Simulation summary

amorphous InGaZnO4, O atom (bonded to 3 In and 1 Zn; 2.61 Å from the defect) at an O vacancy holding two H (charge +2; as one H on metal and a hydroxyl; the missing O was bonded to 3 In and 1 Zn; nearest metals Zn at 1.7 Å, In at 2.2 Å, In at 2.3 Å, In at 2.5 Å and Zn at 3.0 Å) / LAK on r2SCAN geometries (remark: such values missed their lab check; a learned potential made the glass) / quadrupole coupling C_Q of ¹⁷O: 1.32 MHz
a-InGaO (In:Ga = 1:1), Ga atom (bonded to 5 O at 1.82 to 2.31 Å), sample 2, generated by quenching, no defect introduced / r2SCAN with semicore states (remark: such values missed their lab check; a learned potential made the glass) / quadrupole coupling C_Q of ⁷¹Ga: -26.9 MHz